According to PBEsol, a film with its surfaces parallel to the (10-11) planes of Rb2HfCl6 (parent-cubic {111} orientation, thickness of about 12 Å, with replacement of the outermost rubidium by potassium) has a mean distance to the closest neighbouring atom of 2.618 angstrom and a thickness between the outermost atoms of 8.608 angstrom.
At the r2SCAN level, ordered AlAs0.8Sb0.2 [Imm2] shows an a-axis lattice constant of 4.084 angstrom, a b lattice parameter of 20.44 angstrom, a lattice parameter c of 5.770 angstrom, a ρ of 3.835 g cm⁻³, a mean distance to the closest neighbouring atom of 2.478 angstrom and an average distance d_avg from As to the 4 nearest atoms of 2.472 angstrom.
At the HSE06 level, the (0 0 1) facet of CaMg2Ir [Cmcm] (slab thickness = 12.0 Å) shows a mean density of states in a window of roughly ±0.2 eV centred on EF of 0.300 states/eV per atom.
According to HSE12s, the (1 0 0) facet of Ca3Mg2In2 [Immm] (slab thickness = 9.3 Å) has a mean density of states in a window of roughly ±0.2 eV centred on EF of 0.533 states/eV per atom.
According to PET-OMat-S (machine-learned potential), Ag substituting for Cd (site 2 of 6) in Cd3ZnS3Te [P1] (1 in 12) has a ΔE_sub of 1.07 eV.
According to HSE06, the point defect Mo_Te^0 (next to 1 Mo and 2 W) in a sheet of W2MoS4Te2 (27 atoms per supercell) (remark: doubtful) has an ionisation energy of 4.62 eV.
According to HSE06, the point defect Ni_Si (site 2 of 3) in SrSi6 [Cmcm] (site fraction 1/36) has a mean density of states in a window of roughly ±0.4 eV centred on EF of 0.238 states/eV per atom.
At the HSE06 level, the (1 0 0) facet of La2NiAl4Ge2 [I4/mmm] (slab thickness = 4.2 Å) (remark: doubtful: it includes the strain energy of another functional's geometry) shows a γ_surf of 1.17 J/m².
According to PBEsol, VGe2 [P6222] has a V/N of 14.3 Å³/atom.
According to PBEsol+DMFT, the point defect v_Mn^0 in CuMnSeTe [Cm] (32 atoms per supercell) has a maximum long-time d-shell magnetic moment in the paramagnetic phase of 4.279 μ_B and a largest unscreened (instantaneous) d-shell local moment of 4.346 μ_B.
According to HISS, TaV2Mn3 [P4/mmm] has a mean density of states in a window of roughly ±0.4 eV centred on EF of 0.176 states/eV per atom.
At the r2SCAN+SOC level, the (11-20) surface of IrF3 [R-3c] (9.9 Å film) shows an E_vac − E_CBM of 6.09 eV.
According to HSE06, the point defect Ga_Cd in CsGdCdSe3 [Cmcm] (site fraction 1/6) has a calculated largest gap near EF of 2.642 eV, a net spin magnetisation per cell of 41 μ_B and a highest spin moment of any atom of 6.865 μ_B. In the lab, undoped CsGdCdSe3 (Cmcm) shows a band gap of 2.6 eV (single crystal, (010) face).
At the HISS level, the (1 1 0) facet of GeSi2 [I41/amd] (9.6 Å thick hydrogen-passivated film) shows an ionisation energy of 5.59 eV.
According to LDA+U, a sheet of Li2UBr6 [P-31c] (2 layers) (remark: not the ground state; doubtful) has a calculated bandgap of 2.60 eV.
At the PBEsol level, Rb3TeF [Pm-3m] shows a compression modulus of 20 GPa.
At the HSE06 level, the (10-10) facet of PtAu [P63/mmc] (slab thickness = 12.1 Å) shows a mean density of states in a window of roughly ±0.4 eV centred on EF of 0.498 states/eV per atom.
According to SOGGA, PtPb2 [I4/mcm] has a calculated bandgap of 0.00 eV.
At the MS-PBEl level, TaMo6 [I4/mmm] shows a calculated bandgap of 0.00 eV.
At the r2SCAN level, the (1 1 0) facet of Ir2ZnGa [P4/mmm] (slab thickness = 8.5 Å) shows a γ_surf of 1.99 J/m².
At the HSE06 level, Zn substituting for Ga (site 3 of 4) in Ga2AsSb [Pmn21] (1 in 16) shows a calculated largest gap near EF of 0.306 eV and a calculated E_LUMO − E_HOMO of 0.000 eV. When undoped GaAs0.5Sb0.5 (alloy, F-43m) is measured, the band gap is 0.81 eV.
According to r2SCAN, the point defect v_Co^0 (site 3 of 6) in Ta2NbMoCo12 [C2] (32 atoms per supercell) has a mean density of states in a window of roughly ±0.4 eV centred on EF of 0.889 states/eV per atom.
At the PBEsol level, the (1 1 0) facet of Ba2Ti3Se8 [C2/m] (slab thickness = 13.2 Å) shows an E_vac − E_CBM of 3.75 eV.
According to PBEsol, the point defect v_Zn^0 (8-fold site) in Ca2Zn3Ga4Sn [P-4m2] (relative to the pure elements, supercell of 30 atoms) has an E_f of 0.49 eV.
At the PBEsol level, the (1 0 0) facet of B19 TiPd (slab thickness = 11.3 Å) shows a γ_surf of 2.00 J/m².
According to r2SCAN+D3(BJ), Y2SiS [I41/amd] has a V/N of 22.9 Å³/atom.
At the PBEsol level, the point defect Al_As in ordered TaAs0.4P0.6 [P-6m2] (site fraction 1/6) shows a ΔE_sub of 2.62 eV.
According to HSE06, the point defect Ni_V^0 in VNi3Se4 [P-43m] (relative to the pure elements, supercell of 32 atoms) (remark: doubtful: it includes the strain energy of another functional's geometry) has an E_f of 2.12 eV.
At the HSE06 level, Sr2Ir2CuSi3 [Amm2] shows a calculated bandgap of 0.00 eV.
According to LDA, the (10-11) facet of Au6Cu7 [R-3m] (slab thickness = 4.2 Å) (remark: doubtful) has a mean density of states in a window of roughly ±0.2 eV centred on EF of 0.281 states/eV per atom.
According to vdW-DF-cx, the (0 0 1) facet of InTaO4 [C2/m] (slab thickness = 6.6 Å) (remark: doubtful: it includes the strain energy of another functional's geometry) has a γ_surf of 1.26 J/m².
At the r2SCAN level, the point defect v_Sc^0 in ScNiAl [P31m] (27 atoms per supercell) shows a mean radial shift ⟨Δr⟩ of the defect's first neighbours (negative if inward) of -0.090 angstrom and a maximum displacement of a host atom from its unrelaxed position of 0.596 angstrom.